First-principles data

We ran r²SCAN on monoclinic ZrGeSi (C2/c) and found that its phonon-limited resistivity at 300 K is 15 μΩ cm.